- ruthenium monosilicide (Pm-3m, no. 221), H interstitial defect: DFT-r2SCAN Ω_rel (supercell size: 216 sites) 5.1 Å³, separation between the defect atom and its nearest Ru neighbour 1.67 Å, Q_Bader(H), defect atom -0.44 e
- silicon dangling-bond defect with one germanium, one oxygen and one silicon neighbor close to the interface of SiO2 on Si0.5Ge0.5(001) strained to the silicon lattice constant, 0.7 Å into the Si0.5Ge0.5 from interface 2, total charge 0, reaction: Si• + H2 → Si-H + H: r²SCAN + transition-state theory with a kT/h prefactor (remark: one path at one site in one model; the released atom ends up bonded, not free; the same calculation in HSE06 missed its lab check) decadic logarithm of the forward rate constant in 1/s, corrected for zero-point energy, at 125 °C 9.4, decadic logarithm of the forward rate constant in 1/s, corrected for zero-point energy, at 400 °C 11.1
- amorphous In2O3, In atom (bonded to 6 O; 3.46 Å from the defect) at interstitial H (charge +1; as a hydroxyl; nearest metals In at 2.6 Å, In at 2.6 Å, In at 2.6 Å, In at 3.1 Å and In at 3.5 Å): HSE06 on r²SCAN geometries (remark: such values missed their lab check, which had only other elements; a learned potential made the glass) quadrupole coupling constant C_Q of ¹¹⁵In -215 MHz
- otherwise clean Si(001)-2×1, with one Ge atom just under the site, reaction H* + H* → H2(g) (recombinative desorption) at neighbouring atoms of two dimers in one row (Si-H and Si-H), 2.36 nm² cell: HSE06-D3(BJ)//r²SCAN+rVV10 (remark: r2SCAN+rVV10 missed its lab check on barriers; a bare dimer is flat rather than buckled in some state) reaction barrier 2.21 eV, reverse activation energy from the adsorbed products 0.10 eV
- reaction Rh(acac)(cod)* → Rh(cod)* + acac* on Rh(111) precovered with 1.3 acac per nm², 1.57 nm² cell, acac: acetylacetonate, cod: 1,5-cyclooctadiene: rev-vdW-DF2 (remark: this method missed its lab check on clean surfaces' barriers) reaction barrier measured from the adsorbed reactant 0.39 eV, saddle-point energy with respect to the gaseous reactant -1.98 eV
- In2O3:Cl (Ia-3, 4.17% of O sites, [Cl] = 1.9×10²¹ cm⁻³), periodic array of neutral dopants, at the undoped r2SCAN lattice, no spin-orbit coupling: LAK on r²SCAN geometries (remark: the same calculation in HSE06 missed its lab check) calculated bandgap shift upon doping, measured between the host-like band edges 0.068 eV
- an isolated pair of neutral Tc and Ta atoms, lowest electronic state found, head-on collision, by centre-of-mass energy: scalar-relativistic ωB97M-V (remark: not checked against measurements) minimum approach distance at an energy of 300 eV 0.933 Å, minimum approach distance at an energy of 1000 eV 0.709 Å, minimum approach distance at an energy of 3000 eV 0.523 Å
- NiSi(010) (clean surface, Pnma indexing, b = shortest axis), N atom (in N2; bonded to N) of reacted N2O (split into N2 (on Ni) and O (on Si)), coverage 0.89 per nm²: PBEsol ΔSCF on r²SCAN+rVV10 geometries (remark: its lab check passed, but had no case like this; the thin slab distorts; the surface is metastable, as it has a lower form; other products may be lower) E_B(N 1s) (E_F = 0, calibrated to one experimental line) 399.26 eV
- amorphous indium-gallium oxide (2:1 In:Ga), O atom (of a hydroxyl; neighbours In at 2.19 Å (which has 6 O), In at 2.23 Å (6 O), In at 2.40 Å (5 O); H at 0.980 Å; 0.98 Å from the defect) at interstitial H (charge +1; as a hydroxyl; nearest metals In at 2.6 Å, In at 2.6 Å, In at 2.9 Å, In at 3.2 Å and Ga at 3.4 Å): HSE06 on r²SCAN geometries (remark: such values missed their lab check; a learned potential made the glass) C_Q(¹⁷O) -5.84 MHz, EFG asymmetry parameter η 0.51
- yttrium monosilicide (Cmcm, no. 63), Si vacancy: DFT-PBEsol (remark: the same calculation in r2SCAN missed its lab check on diffusion in compounds; a lower path may exist) a-axis diffusion barrier 4.22 eV, E_a for diffusion ∥ a, including the formation energy, stoichiometric material at 300 °C 6.51 eV, migration energy along the b axis 4.37 eV, E_f + E_m for diffusion along [010], stoichiometric crystal at 300 °C 6.66 eV
- Σ87 (11 -7 2)[11-2] symmetric tilt grain boundary in bcc Mo: DFT-r2SCAN (remark: this method missed its lab check) grain-boundary energy γ_GB 2.206 J m-2, excess volume per unit interface area 0.29 Å
- Si–Ge bond oxidation in SiH2(OH)-Ge(SiH3)3 (SiGe cluster model) by aqueous H2O2, 3 further explicit waters, etchant at 1 mol/L, multistep oxidation: LC-ωPBE-D3(BJ)/SMD//B3LYP-D4 (remark: this method missed its lab check) ΔG of the reactant complex vs. separated reactants (25 °C) 23.7 kJ/mol, relative free energy ΔG of the adduct IM1 at 25 °C (separated reactants taken as zero) 80.1 kJ/mol, Gibbs free energy of the second intermediate (adduct) relative to the separated reactants at 25 °C 39.1 kJ/mol, Gibbs energy of the third transition state relative to the separated reactants (Ge-O forms, Si-Ge breaks, O-O breaks and 2 H transfers, 25 °C) 117.1 kJ/mol, free energy of the product complex with respect to the isolated reactants at 25 °C -407.1 kJ/mol
- hydrolysis of the Si-Si bond in SiH(SiH3)2-SiH3 (a cluster model of silicon) in aqueous solution, 3 further explicit waters, in pure water, direct path with no adduct: PBE0-D3(BJ)/SMD//B3LYP-D4 (remark: this method missed its lab check; in ωB97M-V/SMD it lies below a neighboring minimum, so is no barrier from that side) ΔG‡ of TS2 (2 H transfers) measured from the separated reactants at 25 °C 123.6 kJ/mol
- aluminum nitride (P63mc, no. 186), growth-type intrinsic stacking fault (I1) on (0001), with 2×10²⁰ free holes per cm³: DFT-r2SCAN (remark: not checked against measurements) fault energy per unit area 105 mJ/m²
- 2×1-reconstructed Si(001), otherwise H-terminated, reaction SiH3Cl(g) → SiH2Cl* + H* (dissociative adsorption) at the two atoms of one dimer (bare Si and bare Si), 2.36 nm² cell: transition-state theory on HSE06-D3(BJ)//r²SCAN+rVV10 (remark: r2SCAN+rVV10 missed its lab check on barriers) log10 of the number of barrier crossings per second per free site from the gas at 1 Torr, 600 °C 4.1, log10 of the number of barrier crossings per second per free site from the gas at 1 Torr, 800 °C 3.7, log10 of the number of barrier crossings per second per free site from the gas at 1 Torr, 1000 °C 3.5, log10 of the rate coefficient in s⁻¹ for crossing the barrier out of the adsorbed state at 400 °C 11.7, log10 of the rate coefficient in s⁻¹ for crossing the barrier out of the adsorbed state at 600 °C 11.8, log10 of the rate coefficient in s⁻¹ for crossing the barrier out of the adsorbed state at 800 °C 11.8
- gas-phase ion-pair formation e⁻ + GaH2(OMe) → GaH2⁺ + OCH3⁻ + e⁻: CCSD(T)//ωB97X-D3(BJ) (remark: not checked against measurements) minimum energy thermochemically required for the reaction at 0 K 9.59 eV